Computed values

tetragonal Ru2Ni2Cu3Al7 (No. 99); PBE; calculated band-gap energy 0.0 eV